Calculated properties

1. cubic BAs (F-43m), Be on B's site next to interstitial H, charge 0, Cs symmetry: PBEsol at r²SCAN's lattice bond length H-Be (at the defect, 64-site cell, one k-point) 1.393 Å
2. an O vacancy with added 2 F near the interface of SiO2 on relaxed Si0.25Ge0.75(001), 0.0 Å into the amorphous SiO2 from interface 1: HISS (remark: one site in one model; not checked against measurements) passivation reaction energy (negative if exothermic) exchanging atoms with F2 molecules (Fermi level at mid-gap of Si0.25Ge0.75) -8.63 eV, passivation reaction energy (negative if exothermic) from 2 HF, releasing H2 (Fermi level at mid-gap of Si0.25Ge0.75) -2.55 eV
3. molybdenum (Im-3m), Cl-N pair (Cl on Mo's site and interstitial N), 108 atoms in the defect-free supercell: RPBE on rescaled r²SCAN geometries (remark: not checked against measurements; the interaction reaches far, so further shells and periodic images may matter; only an order of magnitude, with no vibrational entropy) log10 of the equilibrium pairing constant (the pairs' concentration over the product of the lone atoms', all per host atom, in dilute solution at 100 °C) 14.4, log10 of the equilibrium pairing constant (the pairs' concentration over the product of the lone atoms', all per host atom, in dilute solution at 400 °C) 7.8
4. oxygen vacancy with incorporated nitrogen near the interface between amorphous HfO2 and the amorphous Al2O3 beneath it, distance from interface 1 into the amorphous Al2O3: 0.1 Å: DFT-HSE06 (remark: one site in one model; shallow levels aren't counted; the defect moves or rebonds away from this site; a nearby site is lower; a lower state of another sort isn't counted; includes a wider rearrangement of the stack; a more oxidized form may be more stable; its depth differs with its charge) stable charge with the Fermi level at the VBM of amorphous HfO2 5 e, stable charge with the Fermi level at the CBM of amorphous HfO2 -1 e